Simulation summary

Pt diffusion in bulk fcc Cu was studied in GGA-PBEsol (remark: the same calculation in r2SCAN missed its lab check), where its energy of substitutional Pt above the most favourable Pt configuration there equals 0.00 eV and its ΔE(Pt_Cu–V_Cu) vs. the lowest-energy Pt configuration there equals 1.22 eV.